gallium nitride (GaN), Mn incorporated on the Ga sublattice adjacent to Al incorporated on the Ga sublattice, charge 0, spin 2, about Cs symmetry, nucleus: Ga with 4 N at 1.95 Å, 3.18 Å from the atom with the most spin, mean of 2 alike / r2SCAN on HSE06 geometries (remark: the sign means little, as η is near 1) / CQ(⁶⁹Ga) -2.14 MHz